Bi1 Na1 O2 [C2/m, #12] by PBEsol -> harmonic mean of the directional hole effective masses 4.787 m_e
ordered Zr0.5Hf0.5Si [Pm, #6] by MACE-MPA-0 (machine-learned potential) (remark: without LO-TO splitting) -> top zone-centre optical mode 354 cm^-1
Cd5Hg3Te8 [Pm], +3% biaxial strain in the (010) plane by LDA -> largest Hg–ligand distance in the first coordination shell 2.835 Å, strain component in the direction normal to (010) -2.884 %
Sr2ZrTiO6 [I4/m] by rigid-ion Morse (force field) -> cell volume per atom 13.1 Å3/atom
TaVSi4 [P2] by PBE -> enthalpy of formation -0.46 eV per atom
Bi1 Ge2 S5 Sb1, 2D slab by PW91 (remark: doubtful) -> ionization energy 5.50 eV
BaMnSb2 [I4/mmm], +1% biaxial strain in the (001) plane, other dimensions held by HSE06 -> magnetic moment per atom 0.00 μB per atom
Sc2Si3N4O3 [P-421m] by MACE-MPA-0 (machine-learned potential) (remark: without LO-TO splitting) -> top zone-centre optical mode 1055 cm^-1